With LAK, we obtain for interstitial O in a Mo(110)/m-HfO2(010)/Mo(110) stack (in m-HfO2, 3.5 Å from the electrode surface plane at interface 1, areal density 9.4×10¹³ cm⁻²) (remark: one site in one model; the defect moves or rebonds away from this site; only its sign was checked against measurements) a shift of the electron barrier (positive if the effective work function rises) of 0.04 eV.

With PBEsol on HSE06 geometries, we obtain for a Si dangling bond (backed by two O and one Si) with added F (charge 0; 1.6 Å into the amorphous SiO2 from the interface; nearest its centre are F at 0.8 Å, Si at 0.8 Å and O at 2.0 Å) in a stack of SiO2/Si(111) interface (remark: atoms' shifts narrowly missed their lab check; one small model of the interface) an initial-state O 1s binding-energy shift caused by the defect (one atom 3.5 Å from the defect's centre) of 0.04 eV, an initial-state O 1s binding-energy shift caused by the defect (one atom 3.6 Å from the defect's centre) of 0.05 eV, an initial-state O 1s binding-energy shift caused by the defect (mean over 2 atoms 3.7 Å from the defect's centre) of 0.00 eV, an initial-state Si 2p binding-energy shift caused by the defect (one atom 3.8 Å from the defect's centre) of 0.06 eV, an initial-state Si 2p binding-energy shift caused by the defect (one atom 3.9 Å from the defect's centre) of 0.07 eV and an initial-state Si 2p binding-energy shift caused by the defect (one atom 4.1 Å from the defect's centre) of 0.02 eV.

With ωB97X-D3(BJ), we obtain for the transition state of the gas-phase abstraction Ru(cymene)(chd) + CH3 → Ru(cyclo[C(CH(CH2)(CH3))CHCHC(CH3)CHCH])(chd) + CH4 (doublet path; chd: 1,3-cyclohexadiene, cymene: p-cymene) a magnitude of the imaginary frequency of 1799 cm-1, a total Hirshfeld charge on the first reactant's atoms of 0.02 e and a net spin population on the first reactant's atoms of 0.50.

Calculations on ruthenium on the titanium site (Ru_Ti) in tetragonal TiSrO3 (spin state with total moment 2 μB for defect charge +2 and 3 μB for defect charge +1) with DD-r2SCAN (remark: a lower electronic state was found; depends on the cell's size; may include a distortion of the host itself; such values missed their lab check) yield a relaxation energy (charge +2, from the geometry of charge +1) of 0.75 eV, a Huang Rhys factor (charge +2, from the geometry of charge +1) of 14, an effective phonon energy (charge +2, along the +2/+1 configuration coordinate) of 41 meV, a relaxation energy (charge +1, from the geometry of charge +2) of 0.82 eV, a Huang Rhys factor (charge +1, from the geometry of charge +2) of 15 and an effective phonon energy (charge +1, along the +2/+1 configuration coordinate) of 43 meV.

Calculations on an O atom (neighbours Zn at 1.86 Å (which has 3 O), Zn at 1.95 Å (4 O), Zn at 2.02 Å (4 O), Zn at 2.12 Å (5 O); 2.69 Å from the defect) at an O vacancy (charge +2; the missing O was bonded to 1 In and 3 Zn; nearest metals Zn at 2.2 Å, Zn at 2.4 Å, Zn at 2.4 Å, In at 2.6 Å and Zn at 3.1 Å) in amorphous In-Zn-O with In:Zn = 1:3 (broadened by 1 eV, energy scale aligned to the experimental peak of ZnO) with LAK with a full core hole on r2SCAN geometries (remark: such values missed their lab check; a learned potential made the glass) yield a peak energy of the O K-edge absorption (5th of 5 peaks) of 546.2 eV.

Calculations on a Ga atom (neighbours O at 1.85, 1.87 and 1.90 Å; nearest metal Ga at 3.23 Å; 2.91 Å from the defect) with the most spin in its sphere at an O vacancy holding one H (charge 0; as H on metal; the missing O was bonded to 2 In, 1 Ga and 1 Zn; nearest metals In at 1.9 Å, In at 2.5 Å, Zn at 2.6 Å, Ga at 2.9 Å and Zn at 3.4 Å) in a-InGaZnO4 (low density, 4.75 g/cc) with LAK on r2SCAN geometries (remark: a learned potential made the glass; it may ionize in a larger cell; this form is never the stable one in HSE06) yield a net s spin on the atom (in its PAW sphere) of 0.129 electrons, a net p spin on the atom (in its PAW sphere) of 0.075 electrons and a net d spin on the atom (in its PAW sphere) of 0.003 electrons.

Calculations on zinc on the silicon site (Zn_Si) in beta-Si3N4 (neutral charge state, spin magnetic moment 2 μB) with r²SCAN yield a distance from Zn to N (the 2 nearest N) of 1.90 Å, a distance from Zn to N (the 3rd nearest N) of 1.93 Å and a distance from Zn to N (the 4th nearest N) of 1.95 Å.

Calculations on the recoil ejection of H2O from the surface of rearranged amorphous SiO2 with OH, then modified by adding 1.4 HCl per nm² (H2O with no covalent bonds to the surface and its O 2.30 Å below the highest atom, kicked as a whole along the outward normal with 1.096 eV, 1.45 nm² cell, 0 K, single trajectory) with r2SCAN molecular dynamics (remark: may be off, as the trajectory didn't conserve energy well; a learned potential made the glass) yield a kinetic energy of the H2O along the normal (at 128.91 fs) of 0.37 eV and a kinetic energy of the H2O along the normal (at 155.91 fs) of 0.32 eV.

Calculations on the tantalum–hydrogen complex (Ta_Hf–H_i) in monoclinic HfO2 (space group P21/c) (charge -1, spin 1/2, about C1 symmetry, nucleus: Hf with 7 O at 2.01 to 2.28 Å, 3.9 Å from the atom with the most spin) with r2SCAN on HSE06 geometries yield a net spin on the atom (in its Voronoi cell) of 0.009 electrons.

Calculations on an O atom (bonded to 1 In and 2 Ga; 3.04 Å from the defect) at interstitial H (charge +1; as a hydroxyl; nearest metals Ga at 2.4 Å, Ga at 2.6 Å, Ga at 2.9 Å, Ga at 2.9 Å and In at 3.1 Å) in amorphous In-Ga oxide (In:Ga = 1:5) with HSE06 on r2SCAN geometries (remark: such values missed their lab check; a learned potential made the glass; includes a lasting rearrangement of the glass) yield a quadrupole coupling C_Q of ¹⁷O of 4.76 MHz.

With LDA, we obtain for Mg-Hf codoped zincblende Al0.67Sc0.33N with 4.17% and 4.17% of the cations replaced, respectively (zero stress, one Al28Sc16Hf2Mg2N48 special quasirandom structure (SQS)) (remark: not checked against measurements) a lattice constant a of 4.530 Å.

With r2SCAN+rVV10, we obtain for Ce-alloyed polar Pca2₁ HfO2 with Ce on 12.5% of cation sites (coherent with the (001) plane of the polar phase at +2% biaxial strain, in its own most stable orientation, one SQS supercell (Hf28Ce4O64)) (remark: not checked against measurements) a shortest edge of the pseudocubic cell of 5.014 Å, a middle edge of the pseudocubic cell of 5.174 Å and a longest edge of the pseudocubic cell of 5.378 Å.

Calculations on interstitial H next to interstitial O in zinc-blende SiGe (space group F-43m) (an ordered alloy, net spin 1 μB at charge 0 and 0 μB at charge -1) with DD-r2SCAN (remark: one charge is never the lowest (negative U); from an extrapolated curve; such barriers missed their lab check, and real ones can be far lower) yield a Marcus capture barrier (electron capture at charge 0) of 0.04 eV, a classical capture barrier from the configuration-coordinate curves (hole capture at charge -1) of 0.01 eV and a Marcus capture barrier (hole capture at charge -1) of 0.00 eV.

With HSE06 on r2SCAN+rVV10 geometries, we obtain for Sr-Zr codoped zincblende AlN with 12.5% and 12.5% of the cations replaced, respectively (zero stress, one Al36Sr6Zr6N48 special quasirandom structure (SQS)) (remark: this method missed its lab check) a calculated band gap (counting any defect levels) of 2.6 eV.

Calculations on an O atom (bonded to 2 In and 2 Zn at 2.02 to 2.33 Å) in amorphous In-Zn oxide (In:Zn = 1:2) (defect-free, quenched sample 3) with r2SCAN with semicore states (remark: such values missed their lab check; a learned potential made the glass) yield a quadrupole coupling C_Q of ¹⁷O of 1.57 MHz.

Calculations on a Ga vacancy near the interface of pseudomorphic Al0.5Ga0.5N on GaN(0001) (4.2 Å into the GaN from interface 2, the N face, (000-1), of GaN against Al0.5Ga0.5N, at a site bonded to 4 N) with r²SCAN (remark: one site in one model; a metastable level in HSE06; a broken-symmetry spin state; the same calculation in HSE06 missed its lab check) yield a transition level above valence band of GaN (+1/0) of 0.05 eV.

With LAK on r2SCAN geometries, we obtain for an In atom (bonded to 5 O; to 6 O without the defect; 2.23 Å from the defect) at an O vacancy (charge +2; the missing O was bonded to 3 In and 1 Ga; nearest metals In at 2.2 Å, Ga at 2.2 Å, In at 2.3 Å, In at 2.5 Å and In at 3.3 Å) in amorphous In-Ga-O with In:Ga = 3:1 (remark: such values missed their lab check, which had only other elements; a learned potential made the glass; the structure isn't a minimum in HSE06) a quadrupole coupling C_Q of ¹¹⁵In of 320 MHz.

Calculations on the recoil ejection of SiCl from the surface of (2×1)-reconstructed silicon (100) surface with one chlorine atom bonded to each dimer atom (kick 50° from the outward normal at a random open azimuth to the group SiCl as a whole, which has 3 Si-Si bonds to the surface and whose Si lies 1.94 Å below the highest atom, 1.18 nm² cell at 0 K, one trajectory after a recoil of 8.587 eV, the departing fragment being the kicked atoms with any ligands that hung on them, less any that have broken away) with r2SCAN molecular dynamics (remark: may be off, as the trajectory didn't conserve energy well) yield a greatest force pulling the departing fragment back of 3.50 eV/Å and a rise of the departing fragment at the greatest force of 0.74 Å.

Calculations on SiH3CH3 adsorbed on Si-terminated IrSi(011) (axes b < a < c) precovered with 8.9 CH3 per nm² (simulation cell of 1.57 nm² in the surface plane) with r2SCAN+rVV10//rev-vdW-DF2 (remark: the same calculation in rev-vdW-DF2 missed its lab check on clean surfaces; the layer rearranges into a lower form than its reference; it may split as it lands) yield a change in adsorption energy from the clean surface (positive if weaker) of 0.22 eV.

With RPBE//rev-vdW-DF2, we obtain for AlH(CH3)F on the mixed aluminum/ruthenium-terminated RuAl (110) surface (remark: the same calculation in rev-vdW-DF2 missed its lab check on binding energies; some starts fell apart, so it may be short-lived) a harmonic free energy of adsorption at 10 Pa (200 °C) of -0.76 eV, a harmonic free energy of adsorption at 10 Pa (300 °C) of -0.49 eV and a harmonic free energy of adsorption at 10 Pa (400 °C) of -0.23 eV.

Calculations on an ordered monolayer of the carboxylic acid C7H6O2 (R-COOH → RCOO* + ½ H2, R = phenyl) on pristine (111) facet of Ir (surface density 5.24 molecules per nm², 2 in each cell) with rev-vdW-DF2 (remark: this kind of calculation missed its lab check) yield a monolayer thickness (from the uncoated surface's top atom to the molecules', not counting H) of 7.0 Å.

Calculations on O on As's site at the As core of the 90° Shockley partial in AlAs (space group F-43m) (Burgers vector 1/6⟨112⟩, line along ⟨110⟩, glide plane (111), core structure: glide set, with the double-period reconstruction, one defect per 16.1 Å of line) with r²SCAN (remark: this method missed its lab check in Si; includes the potential of a charged line, which depends on the cell) yield a binding energy to the dislocation (positive if they attract, Fermi level at mid-gap, charge -1 at the core and +1 in the bulk) of 2.68 eV and a binding energy to the dislocation (positive if they attract, charge -1) of 3.30 eV.

With r2SCAN+rVV10, we obtain for the etch step (*Ge)2GeBr2 + Br(g) → (*Ge)GeBr3 + *Ge• (Br• breaking the Ge-Ge back bond; once the site has reacted with 1 Br2) on mono-Br-terminated Ge(100)-(2×1) (one Br bonded to each dimer atom) (lateral cell area of 1.28 nm²) (remark: includes the strain of a crowded layer; its electronic state is in doubt; one ligand starts as a bridge to another atom; other bonds change too) a zero-point correction to the activation barrier (from the adsorbed state) of -0.01 eV.

With ωB97M-V/SMD//B3LYP-D4, we obtain for the oxidation of the Si–Sn linkage in the SiGeSn model compound SiH3–SnH3 with AcOOH in H2O (3 extra explicit H2O, [etchant] = 1 M, multistep oxidation pathway) (remark: this method missed its lab check) a Gibbs energy barrier at 25 °C (largest rise from the reactants or any minimum reached first) of 101.6 kJ/mol, a log10 of the Eyring rate per bond in s⁻¹ (25 °C, 1 mol/L of etchant) of -5.0 and a log10 of the second-order Eyring rate constant per bond in L mol⁻¹ s⁻¹ (25 °C, dilute limit) of -5.0.